r2SCAN+rVV10 run on Sn (100)/TaS2 (0001), coincidence cell 2 finished: interface separation energy = 0.870 J m⁻², shortest nearest-neighbor distance across the interface = 2.74 Å, contact potential difference Φ(film) − Φ(substrate) = -1.87 eV
r2SCAN+rVV10 run on NbBO4 (100)/GaAs (110) finished: interface separation energy = 1.20 J m⁻², shortest nearest-neighbor distance across the interface = 1.92 Å, interface dipole barrier = 0.258 eV